First-principles data

Formula & Space group & Functional & Result & expt. \\
\hline
tetragonal La3Cu & No. 123 & r2SCAN+D4 & calculated E_gap 0.00 eV & - \\
cubic potassium hexafluorotantalate(V) & No. 225 & EV93 & one-third of the trace of the high-frequency dielectric tensor 1.717; static refractive index n(0) averaged over directions 1.310; optical anisotropy Δn (n_e − n_o) 0.000 & - \\
hafnium indium carbide MAX phase & - & r2SCAN & unit cell dimension a 3.315 Å; cell parameter along the c axis 14.79 Å; density ρ 11.41 g/cm³; average nearest-neighbour interatomic distance 2.484 Å; minimum pair distance r_min around In sites 3.135 Å & a = 3.3, c = 14.73 Å (MAX phase), density 11.57 g/cm³ (theoretical density from lattice parameters) \\
Cu2InGaS4 & I-42m & r2SCAN+D3(BJ)-ATM & volume per atom 19.6 Å3/atom & - \\
rhombohedral Cs3NbSeTe3 & No. 160 & AM05 & E_form -1.01 eV per atom & - \\
cubic MnPd2In & No. 225 & r2SCAN & lowest optical-branch frequency at the BZ center (negative for an imaginary mode) 112.8 cm-1 & - \\
WPd3 & I4/mmm & TM & volume per atom 14.7 Å3/atom & - \\
AlZrSiN & P63mc & r2SCAN & D(E) averaged from about 0.2 eV below to about 0.2 eV above E_F 0.548 states/eV per atom & - \\